formula & symmetry & case & method & remark & surface energy [J m⁻²] \\
\hline
ThCu$_{2}$Ge$_{2}$ & #139 & (112) face & GGA-PBEsol & - & 1.35 \\
MgTi$_{5}$Ga$_{3}$ & #193 & (11$\bar{2}$0) face & r²SCAN & - & 1.87 \\
2H-YCuO2 & P63/mmc & (21-30) surface & r²SCAN & - & 1.05 \\
NaErTi$_{2}$O$_{6}$ & #31 & (001) face & r²SCAN & - & 1.28 \\
Hf$_{5}$Zr$_{5}$Ga$_{6}$ & #38 & (010) face & r²SCAN & - & 1.97 \\
cubic perovskite BaTiO$_{3}$ & - & (110) face & r²SCAN & - & 1.17 \\
Zr$_{3}$SnN & #63 & (010) face & r²SCAN & - & 1.70 \\
Ba$_{2}$Ru$_{7}$O$_{18}$ & #2 & (011) face & r²SCAN & - & 1.00 \\
Ca$_{8}$Mg$_{8}$(NO$_{4}$)(AsO$_{4}$)$_{7}$F$_{8}$ & #5 & (100) face & r²SCAN & - & 1.05 \\
V4MoMn & P4/mmm & (102) surface & r²SCAN & - & 2.66 \\
V$_{20}$FeSi$_{4}$C$_{7}$ & #35 & (001) face & r²SCAN & - & 2.75 \\
Sr$_{2}$VCl$_{6}$ & #150 & (11$\bar{2}$1) face & r²SCAN & may be polar & 0.40 \\
Ho2HgO4 & C2/m & (201) surface & r²SCAN & - & 0.74 \\
Sc$_{7}$Ge$_{2}$Te$_{2}$ & #44 & (001) face & r²SCAN & - & 0.96 \\
Be$_{7}$Cd$_{8}$ZnSi$_{16}$As$_{32}$ & #82 & (100) face & r²SCAN & - & 1.44 \\
ZrRh$_{2}$Cu & #123 & (110) face & r²SCAN & - & 2.24 \\
Ag$_{8}$GaAl$_{2}$ & #11 & (115) face & r²SCAN & - & 0.98 \\
Cs3Fe2F9 & P63/mmc & (20-21) surface & r2SCAN+U & - & 0.21 \\
CuMn$_{2}$O$_{5}$ & #15 & (11$\bar{2}$) face & r2SCAN+U+rVV10 & may be polar & 1.40 \\
DyCuOSe & #129 & (103) face & r²SCAN & - & 0.80 \\
LaMg$_{2}$Ni & #63 & (010) face, ISPIN = 1 & r²SCAN & - & 0.92 \\
CsHgSbSe$_{3}$ & #36 & (001) face & r2SCAN+rVV10 & - & 0.28 \\
MgZn$_{2}$O$_{3}$ & #36 & (110) face & r2SCAN+rVV10 & - & 1.44 \\
Ga$_{5}$As$_{3}$Te$_{3}$ & #8 & (001) face & r2SCAN+rVV10 & - & 0.74 \\